InGaSSe [No. 156] / PBE+D3(BJ) / lowest optical phonon frequency at Γ (imaginary shown as negative): 21.33 cm^-1
RbNaO<sub>8</sub>Br<sub>2</sub> [No. 160] / MACE-MPA-0+D3(BJ) (machine-learned potential) / lowest optical phonon frequency at Γ (imaginary shown as negative): -126.2 cm^-1
SnGeSi2O8 [P3m1] / rigid-ion Morse (force field) / lowest optical phonon frequency at Γ (imaginary shown as negative): -123.0 cm^-1
α-PbO2-type tin(IV) oxide, (010) in-plane biaxial strain of -2% / DFT-PBEsol / lowest optical phonon frequency at Γ (imaginary shown as negative): 139.8 cm^-1 / mean high-frequency relative permittivity: 4.649 / direction-averaged n(0): 2.156; vs measured: unstrained SnO2 (P42/mnm): refractive index 2 (mean index); unstrained SnO2 (rutile, P42/mnm): electronic permittivity 3.92 (low temperature)
In2PSb [P3m1] / optB88-vdW / lowest optical phonon frequency at Γ (imaginary shown as negative): 33.50 cm^-1
Mg<sub>2</sub>ZrGeO<sub>6</sub> [No. 146] / rigid-ion Morse (force field) / lowest optical phonon frequency at Γ (imaginary shown as negative): 198.3 cm^-1
Na<sub>2</sub>TaNbO<sub>6</sub> [No. 146], (0001) in-plane biaxial strain of +1.5% / SevenNet-0+D3(BJ) (machine-learned potential) / lowest optical phonon frequency at Γ (imaginary shown as negative): 51.22 cm^-1
InGa2As3 [I-4m2], +1.6% biaxial strain in the (001) plane / CHGNet 0.3.0 (machine-learned potential) / lowest optical phonon frequency at Γ (imaginary shown as negative): 32.32 cm^-1